DFT results

[r²SCAN+rVV10] HCOOH/α-quartz SiO2(0001) (bare, Si–O–Si-terminated), adsorbed as the whole molecule, 0.70 per square nanometre: nearest nonbonded approach of adsorbate H to surface O = 2.33 Å, largest-magnitude change in C-O bond length on adsorption (signed) = -0.007 Å, largest-magnitude change in O-H bond length on adsorption (signed) = 0.003 Å, largest-magnitude change in C-H bond length on adsorption (signed) = 0.001 Å
[ωB97M-V//ωB97X-D3(BJ)] gas-phase dissociative electron attachment e⁻ + GaH3(NCMe) → GaH2(NCMe) + H⁻, NCMe: acetonitrile (remark: not checked against measurements): thermodynamic energy threshold E_thr at 0 K = 2.74 eV
[binary-encounter-Bethe (BEB) theory on Hartree-Fock orbitals with an ωB97M-V threshold] gaseous HfCp2(NH2), name: amidobis(cyclopentadienyl)hafnium (remark: not checked against measurements; Hartree-Fock's electronic state may differ from DFT's): total ionization cross section at an incident electron energy of 8 eV = 0.875 Å², total ionization cross section at an incident electron energy of 10 eV = 2.01 Å², total ionization cross section at an incident electron energy of 12 eV = 4.06 Å², total ionization cross section at an incident electron energy of 15 eV = 6.93 Å², total ionization cross section at an incident electron energy of 20 eV = 12.8 Å², total ionization cross section at an incident electron energy of 30 eV = 21.3 Å²
[r2SCAN meta-GGA] low-density a-InGaZnO4 model with ρ = 5.53 g·cm⁻³, O atom (bonded to 2 Ga and 1 Zn; 2.55 Å from the defect) at an O vacancy (charge +2; the missing O was bonded to 1 Ga and 2 Zn; nearest metals Zn at 2.3 Å, Ga at 2.3 Å, Ga at 3.0 Å, Zn at 3.2 Å and Ga at 3.8 Å) (remark: such values missed their lab check; a learned potential made the glass; includes a lasting rearrangement of the glass; the sign means little, as η is near 1): ¹⁷O quadrupolar coupling constant C_Q = 4.46 MHz, asymmetry parameter of the nuclear quadrupole interaction = 0.97
[rev-vdW-DF2//r²SCAN+rVV10] β-Si3N4(0001) with 6.0 OH and 6.0 NH per nm², carrying the product of O-H* + MoOF4 → O-MoOF3* + HF, reaction MoOF3* + H2 → MoHF3(OH)*, simulation cell cross-section 1.50 nm² (remark: not checked against measurements; the precursor's own reaction is doubtful; the slab has a lower form): energy barrier with respect to the adsorbed state = 2.15 eV, TS energy relative to separated reactants = 2.05 eV, ΔE, separated reactants → adsorbed products, annealed surface = 1.10 eV
[B3LYP-D4/C-PCM] TS2 (Si–N hydrolysis assisted by H2SO4, Si nitride model cluster Si(NHSiH3)2(OH)-NHSiH3, aqueous phase), 3 further explicit waters, etchant at 1 mol/L, its parts already together, associative path; at this point: H transfer: Si–N distance to the leaving group = 1.990 Å, magnitude of the imaginary vibrational frequency = 900 1/cm
[DFT-LDA] wurtzite AlN with 4.17% Be and 4.17% Sn on the cation sublattice, unstressed, disorder represented by a single Al44Be2Sn2N48 quasirandom cell: basal-plane static dielectric constant at fixed strain = 8.40, static dielectric constant along c at fixed strain = 9.90
[transition-state theory on ωB97M-V//r²SCAN+rVV10] hydroxylated monoclinic ZrO2(-111), with 4.5 bridging OH per nm², reaction [C6H5N]H* + HfCl4 → [C6H5N]HfCl3* + HCl at a full inhibitor layer of aniline (bound by aniline + OH* → C6H6N* + H2O; 2.3 per nm²), less one molecule per cell,, 1.33 nm² cell, gas at 10 Pa (remark: not checked against measurements; a higher saddle may lie on the way; from a constrained structure, not a true saddle; with estimated vibrations): log10 of the net rate per site in s⁻¹ at 150 °C, for this reaction in the absence of competing ones = -7.5, log10 of the net rate per site in s⁻¹ at 250 °C, for this reaction in the absence of competing ones = -3.5, log10 of the net rate per site in s⁻¹ at 350 °C, for this reaction in the absence of competing ones = -0.9
[LC-ωPBE-D3(BJ)/SMD//B3LYP-D4] Si–O bond-breaking reaction in aqueous HF2⁻ etching of SiGe oxide, modeled by the Si(OH)3-OGe(OH)3 cluster, 3 extra explicit H2O, [etchant] = 1 M, associative pathway (remark: this method missed its lab check; the change with temperature is unreliable): log10 of the pseudo-first-order Eyring rate constant per bond in s⁻¹ at 80 °C and 1 mol/L etchant = 3.4
[r²SCAN+rVV10] wurtzite AlN with Ca on 8.33% of the cation sites and Zr on 8.33% of the cation sites, (0001) film at -3% biaxial strain, one quasi-random Al40Ca4Zr4N48 cell: V per cation = 21.63 Å3, c/a lattice parameter ratio = 1.660, u_avg (wurtzite internal parameter) = 0.3762, mean in-plane stress (tensile positive) = -12.3 GPa
[r2SCAN meta-GGA] Hf0.5Zr0.5O2 (polar orthorhombic Pca2₁) doped with Sc on 6.25% of the cation sublattice and charge-balanced by vacancies on 1.56% of O sites, Hf15Zr15Sc2O63 SQS (one configuration), (111) film strained biaxially by +2%, collective polarization reversal with role reversal of polar and spacer layers (remark: the same calculation in r2SCAN+rVV10 missed its lab check; real films switch at far lower fields): forward-switching intrinsic Ec, from the steepest gradient of the energy–polarization path = 7.2 MV/cm, Ec,int from the path's maximum slope, backward direction = 7.9 MV/cm
[a collision-limit estimate on r²SCAN-D4//PBE0-D3(BJ)] gas-phase reaction In(OH) → In + OH (remark: not checked against measurements; spin-orbit coupling is treated only roughly): log₁₀ of the upper-bound high-pressure-limit rate coefficient in s⁻¹ at 200 °C = -27.4, log₁₀ of the upper-bound high-pressure-limit rate coefficient in s⁻¹ at 300 °C = -20.0, log₁₀ of the upper-bound high-pressure-limit rate coefficient in s⁻¹ at 400 °C = -14.8
[CCSD(T)//PBE0-D3(BJ)] gas-phase reaction MoO2F2 → MoOF2 + O (remark: not checked against measurements): reaction enthalpy ΔrH at T = 298 K = 614.4 kJ/mol
[r²SCAN+rVV10] NaCl-type GaN with Lu substituting 33.3% of the cations, unstressed, disorder represented by a single Ga32Lu16N48 quasirandom cell (remark: not checked against measurements): lattice parameter a = 4.460 Å
[r²SCAN+rVV10] anatase polymorph of TiO2 with 1 O-site vacancy and substitution of 2 Ti by Y per 12 formula units, most stable configuration found, fully relaxed cell, P1 symmetry, ideal anatase axes with a ≤ b (remark: not checked against measurements; includes local shifts around the defects): mean Ti polar displacement along the a axis = 0.012 Å, average Ti polar off-centering along b = 0.017 Å, mean Ti polar displacement along the c axis = 0.006 Å
[CCSD(T)//PBE0-D3(BJ)] the gas-phase reaction InH3(SMe2) → InH3 + Me2S: bond dissociation enthalpy (BDE) at 298 K = 64.9 kJ/mol
[transition-state theory on rev-vdW-DF2//r²SCAN+rVV10] clean Si(001)-(2×1) apart from the reaction site, reaction SbH* → Sb* + H* (decomposition of an adsorbed fragment; the group's H moves to a surface Si atom that is two bonds from its site) bridging the two atoms of one dimer (Si and Si), periodic surface cell, 2.36 nm² (remark: r2SCAN+rVV10 missed its lab check on barriers): log10 of k in 1/s for the activated step at a temperature of 400 °C = 10.3, log10 of k in 1/s for the activated step at a temperature of 600 °C = 10.9, log10 of k in 1/s for the activated step at a temperature of 800 °C = 11.2, log10 of k in 1/s for the activated step at a temperature of 1000 °C = 11.5
[RPBE//rev-vdW-DF2] MoO2I on Si-terminated Mo3Si(110) (remark: the same calculation in rev-vdW-DF2 missed its lab check): adsorbate binding energy (negative = attractive) = -3.11 eV, formation energy relative to Mo(s), HI(g), H2O(g) and H2(g) = -1.85 eV
[r²SCAN-D4//ωB97X-D3(BJ)] the gas-phase reaction SiCl(CH3)3 + Si(NH2)(OSiH3)3 → Si(CH3)3(NH2) + SiCl(OSiH3)3, second reactant: a molecular model of an amino group on oxide; surface modeled: silicon oxynitride (remark: not checked against measurements): singlet TS enthalpy at 298 K with respect to the isolated reactants (step 2 of 2) = 37.9 kJ/mol
[r2SCAN meta-GGA] amorphous Ga2O3, Ga atom (bonded to 5 O; 2.65 Å from the defect) at interstitial H (charge +1; as a hydroxyl; nearest metals Ga at 2.4 Å, Ga at 2.5 Å, Ga at 2.6 Å, Ga at 2.6 Å and Ga at 2.7 Å) (remark: such values missed their lab check; a learned potential made the glass): quadrupole interaction constant C_Q of the ⁷¹Ga nucleus = -15.7 MHz, asymmetry parameter of the nuclear quadrupole interaction = 0.33
[DD-PBE0 on HSE06 geometries] wurtzite ZnO in P63mc, V_Zn-Mg_Zn associate, charge +1, spin 3/2, about Cs symmetry, nucleus: Mg with 4 O at 1.92 to 1.98 Å, part of the defect, 4.74 Å from the atom with the most spin (remark: the isotropic part lacks core polarization): A_iso(²⁵Mg) = 0.28 MHz, b(²⁵Mg) = (A∥ − a)/2 = -0.04 MHz
[harmonic transition-state theory on RPBE//rev-vdW-DF2] the reaction CH2N* → HCN* + H* on Si-terminated tetragonal MoSi2(112) (remark: the surface itself rearranges; the barrier may be too low, as DFT didn't follow the whole path): log10 kb (s⁻¹ per site, unit coverages) at 300 °C = 2.3
[r²SCAN-D4/SMD//B3LYP-D4] aqueous cleavage of the Zn-O bond of Zn(OH)(H2O)2-OSn(OH)3 (a cluster model of an oxide of In, Ga, Zn or Sn, such as IGZO or ITO) by H2O2 (keeping its O-O bond), 3 additional explicit water molecules, 1 M etchant, pathway in which the metal first binds the incoming group (remark: this method missed its lab check; the metal has fewer neighbors than in many solids, so may react far more easily than its film; the metal may hold too few waters; ωB97M-V's barriers on metals are below measured ones; forms with a further bridge, which can be much lower, were left out): effective activation Gibbs energy at 25 °C (maximum rise above the lowest preceding minimum, reactants included) = 22.3 kJ/mol, log10 of the pseudo-first-order Eyring rate constant per bond in s⁻¹ at 25 °C and 1 mol/L etchant = 8.9
[transition-state theory with Eckart tunneling on PW6B95-D3(BJ)//ωB97X-D3(BJ)] Ni(CO)3 + CH3OH → NiH(CH3O)(CO)3 (gas phase, oxidative addition) (remark: the same calculation in ωB97M-V missed its lab check on rates; a far lower saddle may exist; may be far slower at low pressure): log10 of the bimolecular rate constant in cm³/(molecule·s) at 100 °C (high-pressure limit) = -39.2, log10 of the bimolecular rate constant in cm³/(molecule·s) at 200 °C (high-pressure limit) = -33.8, log10 of the bimolecular rate constant in cm³/(molecule·s) at 300 °C (high-pressure limit) = -30.2, log10 of the bimolecular rate constant in cm³/(molecule·s) at 400 °C (high-pressure limit) = -27.7
[RPBE-D3//r²SCAN+rVV10] bare m-HfO2(-111) with adsorbed F2, coverage 0.76 per nm², reacted: split into 2 × F (on Hf), 1 F-F bond opened (remark: not checked against measurements): adsorption energy with surface reaction, referenced to the gas-phase molecule (exothermic negative) = -3.19 eV
[BEEF-vdW on rev-vdW-DF2 geometries] clean Cu(100) single-crystal surface, ordered monolayer of the thiol C18H38S (R-SH → RS* + ½ H2, R = octadecyl), 5.26 molecules/nm², 2 per cell (remark: not checked against measurements; without the metal adatoms that real thiolates bind): ΔE_rxn per molecule (vs uncoated surface + gas, negative if favourable) = -1.94 eV
[PBEsol on HSE06 geometries] SiO2 on the polar planes of Al0.25Ga0.75N, mean line of the regular N atoms inside the Al0.25Ga0.75N in a stack (remark: one small model of the interface): standard deviation of the initial-state N 1s core-level shift across atoms = 0.16 eV
[CCSD(T)//ωB97X-D3(BJ)] electron-induced dipolar dissociation of gaseous InHFCl into Cl⁻ and InHF⁺ (remark: not checked against measurements): thermodynamic energy threshold E_thr at 0 K = 8.08 eV
[LAK on r²SCAN geometries] In-Ga-Zn oxide (amorphous, 2:1:1 metal atomic ratio), O atom (bonded to 1 In and 2 Ga; 3.85 Å from the defect) at an O vacancy holding two H (charge +2; as one H on metal and a hydroxyl; the missing O was bonded to 1 In, 1 Ga and 1 Zn; nearest metals Ga at 1.8 Å, Zn at 2.1 Å, In at 2.1 Å, Ga at 3.0 Å and Zn at 3.6 Å) (remark: such values missed their lab check; a learned potential made the glass; includes a lasting rearrangement of the glass): ¹⁷O quadrupolar coupling constant C_Q = 4.16 MHz
[optB88-vdW//rev-vdW-DF2] the reaction SiFI2* → SiFI* + I* on Si-terminated PtSi(011) (axes b < a < c) (remark: the same calculation in rev-vdW-DF2 missed its lab check; the saddle has no imaginary mode on a rigid slab): intrinsic activation energy of the surface step, from the adsorbed reactant = 0.09 eV
[HSE06 hybrid DFT] w-Ga0.75Sc0.25N:Al with Al at 8.33% of cation sites, zero pressure, one Ga32Sc12Al4N48 SQS, single-domain state (remark: not checked against measurements): C11 = 310 GPa, C12 = 140 GPa, C13 = 119 GPa, C33 = 270 GPa, C44 = 87 GPa
[r²SCAN+rVV10//rev-vdW-DF2] the reaction Hf(NH2)I2* → Hf(NH)I2* + H* on Hf/N-terminated HfN(100) (remark: the same calculation in rev-vdW-DF2 missed its lab check; the program warned about an electronic state; the barrier may be too low, as DFT didn't follow the whole path): intrinsic activation energy of the surface step, from the adsorbed reactant = 0.66 eV